First-principles data

When the (0001) surface of LiLuS2 in R-3m (against: Si) is calculated with band alignment (HSE06, as a correction to r2SCAN+rVV10), the barrier for electrons from silicon by HSE06 is 2.29 eV, the barrier for holes from silicon by HSE06 is -0.49 eV and the limiting barrier from silicon by HSE06 is -0.49 eV.
We ran band alignment (HSE06, as a correction to r2SCAN+rVV10) on the (100) surface plane of SrCaPb in Pnma, No. 62 (against: Si) (remark: about 0.8 eV less on a face of like energy) and found that its barrier for electrons from silicon by HSE06 is 2.62 eV.
We ran band alignment (HSE06, as a correction to r2SCAN+rVV10) on the (0001) surface plane of Sr₂Bi₂Te₅ in P-3m1, No. 164 (against: Si) and found that its barrier for electrons from silicon by HSE06 is -0.06 eV, its barrier for holes from silicon by HSE06 is -0.08 eV and its limiting barrier from silicon by HSE06 is -0.08 eV.